optB88-vdW on rev-vdW-DF2 geometries predicts that an ordered monolayer of the phosphonic acid C12H27O3P (R-PO(OH)2 → RPO3* + H2, R = dodecyl) on bare Co(0001) (4.76 molecules per nm², 1 per cell) (remark: not checked against measurements; uncertain by about 0.2 μB) has a coating-induced spin moment change of the ferromagnetic slab of 0.6 μB per molecule.